Q: What does DFT (PBEsol) give for SeZr in P4/nmm, no. 129?
A: The D(E) averaged from about 0.2 eV below to about 0.2 eV above EF is 0.661 states/eV per atom and the average electron speed at the Fermi level is 3.360 10⁵ m/s.

Task: estimate the DFT-LDA result for In₂NNi₆ in Fm3̄m, no. 225.
Answer: softest optical mode frequency at q = 0 (negative if unstable) 99.24 cm-1

Q: What does optB88-vdW give for At₃CaNa in P6₃/mmc, no. 194 (external pressure of 3 GPa)?
A: The volume per atom is 40.5 A^3/atom.

Task: estimate the DFT (PBEsol) result for LaN₂OTa in Fmm2, no. 42.
Answer: E_f -2.05 eV atom⁻¹

Q: What does DFT (PBEsol) give for ordered Sc₀.₂₅Ga₀.₂₅Al₀.₅N in Cm, no. 8?
A: The softest optical mode frequency at q = 0 (negative if unstable) is 171.5 cm-1, the ε∞ (isotropic average) is 5.583 and the n_avg (long-wavelength limit, mean over directions) is 2.363.

Task: estimate the BEEF-vdW result for ordered Sn₀.₅Ge₂.₅N₄ in F4̄3m, no. 216 (under biaxial strain of -0.8% in the (001) plane).
Answer: volume per atom 10.8 A^3/atom

Q: What does r2SCAN+SOC give for ordered Zr₀.₅Hf₀.₅Ru in P4/mmm, no. 123 (at the lattice parameters of ZrTaRu₂)?
A: The theoretical band gap is 0.00 eV.

Q: What does r2SCAN+rVV10 give for ordered CaGe₂As₀.₅P₁.₅ in Pm, no. 6?
A: The E_f is -0.49 eV atom⁻¹.